First-principles data

Task: estimate the MACE-MPA-0 (machine-learned potential) result for trigonal ordered V<sub>3</sub>Te<sub>0.5</sub>Se<sub>0.5</sub> (P3, no. 143).
Answer: compression modulus 135 GPa

Q: What does HSE06+D3 give for C8H4N2 (P21/c) (at 1 GPa)?
A: The longest center-to-vertex distance in the H coordination polyhedron is 1.081 Å and the relative volume variation is -6.977 %.

Q: What does r²SCAN give for tetragonal Bi<sub>4</sub>MgPd<sub>3</sub>Sr<sub>2</sub> (P-4m2, no. 115) (remark: doubtful)?
A: The density of electronic states g(E) within roughly 0.2 eV on either side of the Fermi level is 0.333 states/eV per atom.

Task: estimate the MACE-MPA-0 (machine-learned potential) result for trigonal RhCdF<sub>6</sub> (P-31c, no. 163).
Answer: compression modulus 29 GPa